We ran rev-vdW-DF2 on SiH3SiHSiH3 on Si-terminated TaSi2(10-12) with 7.9 preadsorbed CH3 per nm² (in-plane cell area 1.53 nm²) (remark: the surface itself rearranges; the layer rearranges into a higher form than its reference, and a lower one may exist; an adsorbed state may be short-lived; the layer has a lower arrangement that the search missed) and found that its net Bader charge on the adsorbate is -0.60 e, its work function change on adsorption is 0.05 eV and its highest harmonic wavenumber of the adsorbate is 2178 cm-1.

When vacancy-mediated migration of Be in cubic HfN (hafnium(III) nitride) (space group #225) (replacing nitrogen, with a nitrogen-site vacancy as its partner) is calculated with optB86b-vdW on r2SCAN geometries (remark: not checked against measurements; activation energies built on it missed their lab check), the migration barrier (in all three dimensions) is 3.96 eV and the top of the highest hop in which the guest moves (above the lowest guest-vacancy pair) is 3.96 eV.